Calculated properties

compound	case	theory	remark	result
O out-diffusion at the Si/Ti-terminated TiSi(210) surface	axes b < c < a, 1.0 O atoms/nm², from its most stable site up to 2.15 Å deep to that on the surface	BEEF-vdW on rescaled rev-vdW-DF2 geometries	not checked against measurements; a host atom moved far off its site	overall energy barrier without zero-point correction 0.54 eV
α-quartz SiO2(0001) slab terminated with 9.7 fluorine atoms per nm²	etch step (*O)SiF3 + H(g) → *O• + SiHF3(g) (H• breaking the last Si-O back bond, from the Si side; once the site has reacted with 1 HF), 1.44 nm² supercell	HSE06-D3(BJ)//r2SCAN+rVV10	this method missed its lab check on barriers; a lower path may exist; semilocal DFT tends to lower or remove radicals' barriers	effective barrier (largest energy rise from an earlier to a later state along the pathway, including desorption) 2.47 eV
adsorbate-free bixbyite In2O3(111)	etch step *OH + *OH → *O + H2O(g) (H2O forming from OH and a neighbouring OH; once the site has reacted with 2 HCl), 1.78 nm² supercell	RPBE//r2SCAN+rVV10	not checked against measurements; a better way to the gas may need less; the initial surface may have a lower form	effective barrier (largest energy rise from an earlier to a later state along the pathway, including desorption) 1.91 eV
H diffusing outward at the Co(0001) surface in the ferromagnetic state	most weakly bound atom of a 14.7 atoms/nm² H adlayer (7 per cell), the rest remaining adsorbed, from its most stable site at a depth of 2.15–4.3 Å to its most stable subsurface site within 2.15 Å of the surface	BEEF-vdW on rescaled rev-vdW-DF2 geometries	not checked against measurements	overall energy barrier without zero-point correction 0.60 eV
β-ZrF4 (100) surface	ligand transfer F* + Al(CH3)2(OCH3) → OCH3* + AlF(CH3)2, which hands OCH3 to a top Zr atom (originally bonded to 6 F), surface unit cell of 1.54 nm²	RPBE//r2SCAN+rVV10	r2SCAN+rVV10 missed its lab check on barriers; a higher saddle may lie on the way; a lower path may exist; a more strongly bound state lies off this path	overall activation energy with desorption included, taken as the largest climb from any state to a later one 0.60 eV
oxygen in-diffusion at Ir(100)	O at 1.7 at./nm², from its strongest binding site on the surface to its strongest within 2.15 Å below it	RPBE on rescaled rev-vdW-DF2 geometries	the same calculation in rev-vdW-DF2 missed its lab check; the real surface reconstructs, unlike this one	overall energy barrier without zero-point correction 3.42 eV
inward diffusion of Cl at the Al/Ni-terminated NiAl(110) surface	1.4 Cl atoms/nm², from its most stable site on the surface to that 2.15 to 4.3 Å deep	RPBE on rescaled rev-vdW-DF2 geometries	not checked against measurements; the saddle leads to a state with a displaced host atom	overall energy barrier without zero-point correction 6.71 eV
H out-diffusion at the Si/Ti-terminated Ti5Si3(0001) surface	2.1 H/nm², subsurface (≤ 2.15 Å deep) → surface, most stable site of each	rev-vdW-DF2	not checked against measurements	overall energy barrier without zero-point correction 0.03 eV; zero-point energy correction to the barrier 0 eV; kinetic prefactor (300 °C) 7.8e+12 s⁻¹
chlorinated α-Al2O3(0001) (5.1 nm⁻² terminal Cl, 5.1 nm⁻² μ-OH)	reaction O-H* + SiH2(NEt2)2 → O-SiH2(NEt2)* + HNEt2 (first ligand exchange), surface cell area 1.37 nm²	rev-vdW-DF2//r2SCAN+rVV10	r2SCAN+rVV10 missed its lab check on barriers; the path ends above the lowest product, and the step's own rise may be far lower	overall reaction barrier, maximum energy rise from any state to a subsequent state, including product desorption 2.32 eV
hydroxylated (001) surface of monoclinic ZrO2, bearing 7.5 bridging OH groups per square nanometre	reaction O-H* + Ta(NtBu)(NEt2)3 → O-Ta(NtBu)(NEt2)2* + HNEt2 (first ligand exchange), surface cell area 1.07 nm²	ωB97M-V//r2SCAN+rVV10	r2SCAN+rVV10 missed its lab check on barriers; a lower path may exist; the path ends above the lowest product, and the step's own rise may be far lower	overall reaction barrier, maximum energy rise from any state to a subsequent state, including product desorption 1.09 eV
Re(0001) with 1.0 O/nm² on the terrace	etch step *Re + *O → ReO(g) (the Re is an adatom, and takes O from the terrace), surface unit cell of 1.05 nm²	RPBE//r2SCAN+rVV10	not checked against measurements; the open-shell product is less sure	overall activation energy with desorption included, taken as the largest climb from any state to a later one 6.03 eV
H out-diffusion at the Pt(111) surface	5 H adatoms per cell (10.6 nm⁻²), the most weakly bound one resurfacing from its preferred site at most 2.15 Å deep to its preferred surface site while the rest remain adsorbed	RPBE on rescaled rev-vdW-DF2 geometries	not checked against measurements	overall energy barrier without zero-point correction 0.14 eV
outward diffusion of H at the Al-terminated γ-TiAl(110) surface	indices of the four-atom cell, the most weakly bound atom of an adsorbed layer of 10.2 H atoms/nm² (7 per cell), with the others left on the surface, from its most stable site up to 2.15 Å deep to that on the surface	RPBE on rescaled rev-vdW-DF2 geometries	not checked against measurements	overall energy barrier without zero-point correction 0.74 eV
inward diffusion of O on Si/Ti-terminated TiSi2 (C54) (131)	axes a < b < c, the most weakly bound atom of an adsorbed layer of 5.4 O atoms/nm² (4 per cell), with the others left on the surface, from its most stable site on the surface to that up to 2.15 Å deep	r2SCAN+rVV10 on rescaled rev-vdW-DF2 geometries	not checked against measurements; a lower route may have been missed; the saddle leads to a state with another adatom moved	overall energy barrier without zero-point correction 2.00 eV
F out-diffusion at the Ru/Si-terminated CsCl-type RuSi(110) surface	1.4 F/nm², subsurface (≤ 2.15 Å deep) → surface, most stable site of each	RPBE on rescaled rev-vdW-DF2 geometries	not checked against measurements; the shallow and deep sites lie at nearly one depth; a host atom moved far off its site; metastable, as a structure with a displaced host atom lies lower; the saddle leads to a state with a displaced host atom	overall energy barrier without zero-point correction 0.04 eV
Ge(111) with a full layer of H, one on each top Ge atom	etch step (*Ge)GeH3 + H(g) → *Ge• + GeH4(g) (H• breaking the last Ge-Ge back bond), surface unit cell of 1.25 nm²	HSE06-D3(BJ)//r2SCAN+rVV10 with a ωB97M-V cluster correction	r2SCAN+rVV10 missed its lab check on barriers; no saddle was found; semilocal DFT tends to lower or remove radicals' barriers	overall activation energy with desorption included, taken as the largest climb from any state to a later one 0.24 eV